At the RPBE ΔSCF on r2SCAN+rVV10 geometries level, a surface Cu atom (bonded to H and 8 Cu, and to Si of the adsorbate; 0.1 Å above the adsorbate-free surface's top heavy atom; one of 2 alike) beside intact adsorbed SiH4 on bare Cu(100) (coverage 0.99 per nm²) (remark: its lab check passed, but had no case like this; at best metastable, as a reacted form is lower) shows a binding energy of the Cu 2p3/2 photoemission line (zero at the Fermi level, calibrated using one measured line) of 933.20 eV and a ΔE_B(Cu 2p3/2) relative to the substrate line of 0.39 eV.